DFT results

Compound & Space group & Case & Theory & Remark & Result \\
\hline
monoclinic O$_2$Zr & P2$_1$/c & Mg atom occupying a Zr lattice site neighboring a Ta atom occupying a Zr lattice site & HSE06 & the host may rearrange around Mg_Zr–Ta_Zr(+2) & magnetic moment (q = +2) 1 μ_B \\
Ca$_2$GaPt$_2$ (001) surface & C2/c & terminated by half a layer of Ga over Ca & r²SCAN & - & mean of the two principal surface stresses (tension positive) 1.3 N/m \\
O$_5$V$_2$ & P2$_1$/c & - & r2SCAN+rVV10 & - & V–O nearest-neighbor distance 1.60 Å \\
ZnZrNb2O8 & P2 & Nd on Zn's site & r2SCAN with HSE06 band edges & further charges may be stable & ZPL for capture of a valence-band hole (initial charge state 0) 4.16 eV; relaxation energy for hole capture in charge state 0 0.82 eV; mean phonon energy ħω for hole capture at q = 0 80 meV; lower bound on the electron–phonon coupling strength (Huang–Rhys S) for hole capture at defect charge 0 10.2; classical nonradiative hole-trapping barrier (defect charge 0 before capture) 3.38 eV; E$_{em}$ (radiative h⁺ capture, initial charge 0) 3.34 eV \\
zincblende AsGa & - & C atom occupying an As lattice site neighboring a Li interstitial defect & r²SCAN & - & binding energy (C$_\text{As}^{-1}$ + Li$_\text{i}^{+1}$ ⇌ (C$_\text{As}$-Li$_\text{i}$)$^{0}$, positive means attraction) 0.24 eV \\
Se$_4$V$_5$ & C2/m & - & r²SCAN & - & net magnetic moment μ 0.00 μ_B/atom \\
AsLaO$_4$ (001) surface & I4$_1$/a & terminated by 2 O over LaAs, from the bulk band edges & r²SCAN & - & ionisation energy 7.45 eV \\
Ca2SiB2O7 & P-421m & interstitial O, in the growth that favours it most & r2SCAN with HSE06 band edges & - & charge-state +2 formation energy (E$_F$ at the VB maximum) 1.97 eV; charge-state +1 formation energy (E$_F$ at the VB maximum) 2.41 eV; charge-state 0 formation energy (E$_F$ at the VB maximum) 3.27 eV; charge-state -1 formation energy (E$_F$ at the VB maximum) 5.66 eV; charge-state -2 formation energy (E$_F$ at the VB maximum) 8.78 eV \\
C$_{20}$H$_{12}$Cd$_3$N$_{14}$S$_6$ (001) surface & P$\bar{1}$ & terminated by S (out of NS) over 2 H (out of H$_2$N), C, 2 C, N (out of H$_2$N), CN, H, N (out of NS) and Cd, from the bulk band edges & r2SCAN+rVV10 & - & ionisation energy 6.54 eV \\
ordered Hf$_{0.5}$Zr$_{0.5}$O$_2$ & Pc & W atom occupying a Hf lattice site neighboring an Y atom occupying a Hf lattice site, an ordered alloy & HSE06 & some electrons of W_Hf–Y_Hf(-4) may be the host's own & metastable ε(-3/-4) − E$_v$ 5.01 eV; metastable E$_c$ − ε(-3/-4) 0.57 eV \\
3C-SiC & F-43m & interstitial Co & r2SCAN with HSE06 band edges & - & ε(+3/+1) − E$_v$ 0.27 eV; E$_c$ − ε(+3/+1) 1.96 eV; ε(+1/0) − E$_v$ 1.41 eV; E$_c$ − ε(+1/0) 0.82 eV; ε(0/-1) − E$_v$ 1.80 eV; E$_c$ − ε(0/-1) 0.43 eV \\
FK$_3$O$_4$Se & I4/mcm & F antisite on the O site & r2SCAN with HSE06 band edges & - & unpaired electron count at charge +1 0.00; unpaired electron count at charge 0 1; unpaired electron count at charge -1 0.00 \\
AsIn$_3$P$_2$ & Cc & C atom occupying a P lattice site, site 4a at 0.38 0.42 0.13 & r2SCAN+rVV10 with HSE06 band edges & - & ε(0/-1) − E$_v$ 0.03 eV; E$_c$ − ε(0/-1) 1.04 eV \\
C$_2$CaN$_2$S$_2$ & C2/c & F atom occupying a S lattice site & DD-RSH-CAM & - & ε(+1/-1) − E$_v$ 1.72 eV; E$_c$ − ε(+1/-1) 4.22 eV \\
O$_4$Sn$_3$ & P2$_1$/c & C atom occupying an O lattice site, site 4e at 0.23 0.68 0.5 & DD-RSH-CAM & - & ε(+4/+2) − E$_v$ 0.51 eV; E$_c$ − ε(+4/+2) 2.40 eV; ε(+2/+1) − E$_v$ 0.74 eV; E$_c$ − ε(+2/+1) 2.17 eV; ε(-1/-2) − E$_v$ 2.42 eV; E$_c$ − ε(-1/-2) 0.49 eV \\
Ca$_2$O$_8$Se$_3$ & P$\bar{1}$ & Na atom occupying a Ca lattice site, site 2i at 0.21 0.34 0.04, in the growth that favours it most & r2SCAN with HSE06 band edges & - & midgap formation energy -0.15 eV \\
Ba$_2$BrFeO$_3$ & P4/nmm & - & r2SCAN+U+rVV10 & - & V/N 18.6 Å3/atom \\
L12 CrPt$_3$ & - & dilute Mn solute & r²SCAN & it replaces Cr; with a chemical potential of -1.19 eV for the replaced atom & solution energy relative to the elemental solute -1.89 eV \\
monoclinic HfO$_2$ & - & C atom occupying an O lattice site neighboring a H interstitial defect & r²SCAN & C_O–H_i(+7) may not be converged; the host may rearrange around C_O(+6); C_O(+6) may not be converged & binding energy (C$_\text{O}^{+6}$ + H$_\text{i}^{+1}$ ⇌ (C$_\text{O}$-H$_\text{i}$)$^{+7}$, positive means attraction) -1.89 eV \\
HfP$_3$Sc$_2$ (010) surface & C2/m & terminated by Sc$_2$P$_2$ over ScHfP$_2$ & r²SCAN & - & electron work function 3.78 eV \\
ZrCuSiAs-type AsLaOZn & - & Ni atom occupying a Zn lattice site & HSE06 & - & ε(0/-1) − E$_v$ 0.45 eV; E$_c$ − ε(0/-1) 0.86 eV \\
HfSeSi & P4/nmm & neutral vacancy on the Hf sublattice, Hf-rich & r²SCAN & - & formation energy 4.29 eV \\
Ir$_3$O$_8$Ru (101) surface & Immm & terminated by half a layer of Ru over O & r²SCAN & - & change in distance of the outermost Ru atoms from the slab midplane on relaxation -0.27 Å \\
Cu$_2$HgS$_3$SeSn & Cm & H interstitial defect, in the growth that favours it most & r2SCAN with HSE06 band edges & - & charge-state +1 formation energy (E$_F$ at the VB maximum) 0.80 eV; charge-state 0 formation energy (E$_F$ at the VB maximum) 1.42 eV; charge-state -1 formation energy (E$_F$ at the VB maximum) 2.70 eV \\